orthorhombic ordered In$_{0.5}$Al$_{0.5}$P$_{0.5}$Sb$_{0.5}$ (Pmm2)
functional: PBEsol
bulk modulus: 60 GPa

tetragonal I2 Li4 Pb1 Se2 (P4/mmm)
functional: PBEsol
bulk modulus: 26 GPa

L12 yttrium trialuminide
functional: LDA
bulk modulus: 85 GPa

In6GaAlN8 (Pm)
functional: SevenNet-l3i5+D3(BJ) (machine-learned potential)
bulk modulus: 141 GPa

HfZrSnO6 (P3m1)
functional: SevenNet-0 (machine-learned potential)
bulk modulus: 211 GPa

trigonal Al6 As1 P5 (P3m1)
functional: PBEsol
bulk modulus: 84 GPa

monoclinic ordered Ta$_{0.75}$Nb$_{0.25}$C (C2/m)
functional: PET-OMat-S (machine-learned potential)
bulk modulus: 309 GPa

Ti6CN5 (C2/m)
functional: MACE-MPA-0 (machine-learned potential)
bulk modulus: 266 GPa

hexagonal Al3 Nb2 Zr3 (P6$_{3}$/mcm)
functional: PET-OMAD-S (machine-learned potential)
bulk modulus: 111 GPa

cubic Ge1 Pt1 Zr1 (F-43m)
functional: r2SCAN
bulk modulus: 158 GPa

rhombohedral Co7 Ta3 W3 (R3m)
functional: PET-OMat-S (machine-learned potential)
bulk modulus: 234 GPa

hexagonal ordered W$_{0.25}$Mo$_{0.75}$N (P-6m2)
functional: PBEsol
bulk modulus: 384 GPa